HSE06 hybrid DFT gives chalcopyrite BeCN2 [I-42d] a calculated band gap E_g of 5.18 eV. r²SCAN+rVV10 gives LaLuSi [I4/mmm, #139] a calculated band gap E_g of 0.00 eV. HSE06 hybrid DFT gives caesium dithionate [P6_3mc, #186] a calculated band gap E_g of 6.96 eV. r2SCAN meta-GGA gives lanthanum(III) tungstate [C2/c, #15] a calculated band gap E_g of 4.28 eV. HSE06 hybrid DFT predicts that RhF3 [R-3c] has a calculated band gap E_g of 3.21 eV. DD-r²SCANH with spin-orbit coupling gives CuPN2 [I-42d] a calculated band gap E_g of 3.60 eV. HSE06 hybrid DFT predicts that sodium monosilicide [C2/c, #15] has a calculated band gap E_g of 1.68 eV. HSE06 hybrid DFT gives Li2PdCl6 [R-3, #148] a calculated band gap E_g of 2.55 eV.